Computed values

trigonal Hf2Sb2N (No. 164) / revTPSS / magnetic moment: 0.00 μB/atom